Calculated properties

Formula & Symmetry & Case & Method & Remark & Result \\
\hline
Sc2Rh4Pt2B & I4/mmm & Cl substituting for B, 1 in 4 & GGA-PBEsol & - & substitution energy 4.51 eV \\
KLi$_{2}$AcBi$_{2}$ & P$\bar{3}$m1, trigonal & - & r2SCAN+SOC & doubtful: it includes the strain energy of another functional's geometry & formation energy -0.84 eV/atom \\
ordered MoSe$_{1.5}$Te$_{0.25}$S$_{0.25}$ & P1, triclinic & - & rVV10 & - & formation energy -0.48 eV/atom \\
ordered Zr$_{0.5}$Ti$_{0.5}$VSi$_{4}$ & P1, triclinic & - & HISS & - & DOS near E$_{F}$ (about ±0.4 eV) 0.306 states/eV per atom \\
Zn4SbP3I4 & Cm & - & r2SCAN+D3(BJ) & doubtful: it includes the strain energy of another functional's geometry & ΔH$_{mix}$ relative to ZnSbI (Cmcm) and ZnPI (Cmcm) -4.504 meV per atom \\
AgBi$_{2}$Se$_{3}$Cl & P2$_{1}$/m, monoclinic & - & HISS & - & calculated minimum direct energy gap 1.837 eV \\
Zn2SnAs3 & Cc & - & GGA-PBEsol & - & formation energy -0.08 eV/atom \\
ordered Sb$_{2}$Se$_{0.5}$Te$_{2.5}$ & P2/m, monoclinic & 2D sheet, thickness 1 layer & HSE06+D3(BJ) & - & calculated energy band gap 0.91 eV \\
ZrInTe & I4/mmm, tetragonal & - & HSE06 hybrid DFT & doubtful: it includes the strain energy of another functional's geometry & formation energy -0.68 eV/atom \\
Pt$_{2}$Pd$_{9}$Cu & P4/mmm, tetragonal & neutral Cu-site vacancy, 48-atom host supercell, chemical potentials taken from the elemental phases & r2SCAN+SOC & doubtful: it includes the strain energy of another functional's geometry & energy of formation 1.49 eV \\
Ta$_{2}$Pd(001) surface & Fmmm, orthorhombic & 12.8 Å thick film & HSE12 & - & calculated energy band gap 0.00 eV \\
RbAmCO$_{5}$ & P6$_{3}$/mmc, hexagonal & - & PBEsol+SOC & doubtful & DOS near E$_{F}$ (about ±0.4 eV) 0.472 states/eV per atom \\